Formula, Symmetry, Theory, Result
Zn3BaGe2, C2/m, r²SCAN, mean interband ε2 from 800 to 2500 nm 32
Pt5Rh6V, Cmmm, r²SCAN, states at Fermi level with spin-orbit coupling 1.00 per eV per atom; cohesive energy with spin-orbit coupling 5.38 eV/atom
ordered ZnGa0.8Al0.2, Pmmn, r²SCAN, colour CIELAB (L*) 94; colour CIELAB (a*) 0.00; colour CIELAB (b*) 0.00; colour CIELAB (C*) 0.00
C14H8I2N4, P21/c, r²SCAN+rVV10, energy above hull 462 meV/atom; cohesive energy 5.07 eV/atom; density 2.15 g/cm³; formation energy with spin-orbit coupling 0.246 eV/atom